Simulation summary

Crystal  Space group  Case  Functional  Energy of a vacancy of Mn with the RPA's correction [eV]
tetragonal GeMnPt5  P4/mmm  neutral V_Mn center  r2SCAN with the RPA's correction  3.65